Computed values

When the neutral V_Pd defect in CdPd3Zr3As2 (#44) (Pd-rich limit) is calculated with r2SCAN+rVV10, the formation energy E_f is 1.46 eV.
When a neutral Si vacancy in Si2As2H7 (P-1) (Si-rich) is calculated with r²SCAN, the formation energy E_f is 0.15 eV.
We ran r2SCAN+U on a neutral O vacancy in La2NiHfO6 (P21/c) (O-rich) and found that its formation energy E_f is 6.44 eV.
When the neutral V_Ni defect in NiFeSb6 (#201) (Ni-rich limit) is calculated with r²SCAN, the formation energy E_f is 2.56 eV.
We ran r²SCAN on a neutral O vacancy in CdGeTeO6 (P312) (O-rich) and found that its formation energy E_f is 2.96 eV.
We ran r2SCAN+rVV10 on the neutral V_Ag defect in SnAg2Ba8Te5 (#139) (Ag-rich limit) and found that its formation energy E_f is -0.02 eV.
We ran r²SCAN on a neutral Pd vacancy in ScMgPd2 (Fm-3m) (Pd-rich) and found that its formation energy E_f is 1.76 eV.
We ran r²SCAN on the neutral V_O defect in 6H-RuBaO3 (O-rich limit) and found that its formation energy E_f is 3.42 eV.
When the neutral V_Cu defect in InMg2CuSe4 (#8) (Cu-rich limit) is calculated with r2SCAN+rVV10, the formation energy E_f is 0.44 eV.
When a neutral V vacancy in NiV4S8 (C2/m) (V-rich) is calculated with r²SCAN, the formation energy E_f is 4.20 eV.
We ran r2SCAN+rVV10 on the neutral V_Ag defect in InAgSi2As4 (#82) (Ag-rich limit) and found that its formation energy E_f is 0.50 eV.
We ran r²SCAN on a neutral N vacancy in Hf3N4 (C2/m) (N-rich) and found that its formation energy E_f is 3.27 eV.
When a neutral O vacancy in PdCrO2 (R-3m) (O-rich) is calculated with r²SCAN, the formation energy E_f is 4.52 eV.
When the neutral V_O defect in Gd2Si2O7 (#14) (O-rich limit) is calculated with r²SCAN, the formation energy E_f is 5.70 eV.
When the neutral V_Fe defect in FeCeGe2 (#71) (Fe-rich limit) is calculated with r²SCAN, the formation energy E_f is 0.79 eV.
We ran r²SCAN on the neutral V_N defect in TiMn2N3 (#123) (N-rich limit) and found that its formation energy E_f is 0.68 eV.